Calculated properties

Cd1 Mg1 S2 (P3m1), neutral native magnesium interstitial, relative to the pure elements, supercell of 32 atoms
functional: r2SCAN+D4
remark: doubtful: it includes the strain energy of another functional's geometry
energy of formation: 1.35 eV

Ga4 In4 Se7 Te1 (P1), neutral gallium-site vacancy (site 2 of 4), relative to the pure elements, supercell of 32 atoms
functional: r2SCAN+D3(BJ)
energy of formation: 2.41 eV

Mg3 Zr1 (P63/mmc)
functional: r2SCAN
near-Fermi-level density of states (DOS, window half-width ≈ 0.4 eV): 0.595 states/eV per atom

Ge1 Mn1 Ni1 (Pnma), (001) slab, 10.5 Å slab
functional: PBEsol+DMFT
largest lasting magnetic moment of any d shell in the paramagnetic regime: 3.596 μ_B
maximum short-time (τ = 0) d-shell moment: 3.726 μ_B

AsP, Pb substituting for As in a sheet, 1 in 16
functional: r2SCAN+SOC
remark: doubtful: it includes the strain energy of another functional's geometry
ΔE_sub: 1.24 eV

ilmenite-type zinc metasilicate (R-3), germanium substitutional on silicon, doped with 7.14% germanium
functional: HSE06
unit-cell edge length a: 4.758 Å
cell length c: 13.83 Å
average bond length at the dopant site (6 nearest neighbors): 1.886 Å
relative change in volume per atom: 0.716 %

In3 Pd1 Sc4 (P4/mmm), tungsten substitutional on scandium (12-fold site), doped with 12.5% tungsten
functional: HSE06
near-Fermi-level density of states (DOS, window half-width ≈ 0.4 eV): 0.535 states/eV per atom

Hg1 S8 Zn7 (Cm), neutral hydrogen interstitial, relative to the pure elements, supercell of 32 atoms
functional: r2SCAN+D4+SOC
remark: doubtful: it includes the strain energy of another functional's geometry
energy of formation: 1.84 eV

InN (F-43m), Se substituting for N, 1 in 16
functional: r2SCAN
remark: doubtful
ΔE_sub: -0.07 eV

Ir1 Ni5 (Amm2)
functional: PET-OMat-S (machine-learned potential)
bulk modulus B0: 215 GPa

Ir1 La1 P1 Si1 (P4/nmm), copper substitutional on iridium, site fraction 1/8
functional: PBEsol
near-Fermi-level density of states (DOS, window half-width ≈ 0.4 eV): 0.413 states/eV per atom

Al1 In2 P1 Sb2 (I-4m2), (100) slab, 6.6 Å slab
functional: HISS+SOC
calculated direct gap Eg,dir: 1.260 eV